Simulation summary

crystal & symmetry & case & functional & remark & ε(+1/-1) − E_VBM,bulk at the core [eV] \\
\hline
GaAs (gallium monoarsenide) & F-43m, #216 & Zn replacing Ga at a full screw dislocation, Burgers vector 1/2⟨110⟩, line along ⟨110⟩, core structure: glide set, reconstructed with a double period, one defect per 16.0 Å of line & DFT (r2SCAN) & not checked against measurements & 0.27 \\